Simulation summary

Compound  Case  Method  Remark  Charge state stable throughout the band gap of Al0.25Ga0.75N [e]
near-interface O vacancy in Al2O3/Al0.25Ga0.75N(0001)  a-Al2O3/Al0.25Ga0.75N(000-1) N-face, interface 2, 3.9 Å into the a-Al2O3, site bonded to 4 Al  HSE06  one site in one model; shallow levels aren't counted; a lower structure may be missing  2
N dangling bond (backed by two Al and one Ga) with added H near the interface of SiO2 on the polar faces of Al0.25Ga0.75N  depth 1.0 Å in the Al0.25Ga0.75N, N-polar (000-1) face against SiO2, interface 2  HISS  one site in one model; shallow levels aren't counted; a lower structure may be missing  0.00